Calculated properties

According to r²SCAN on HSE06 geometries, copper in an interstitial position next to aluminum on the silicon site in alpha-quartz SiO2 in No. 154 (charge +1, spin 1/2, about C1 symmetry, nucleus: O with 2 Si at 1.63 to 1.64 Å, 2.62 Å from the atom with the most spin) (remark: in a test radical the isotropic part was over 25% off the all-electron value) has an isotropic ¹⁷O HFCC of -14.4 MHz and an anisotropic ¹⁷O hyperfine coupling constant b (A∥ = a + 2b) of -3.53 MHz.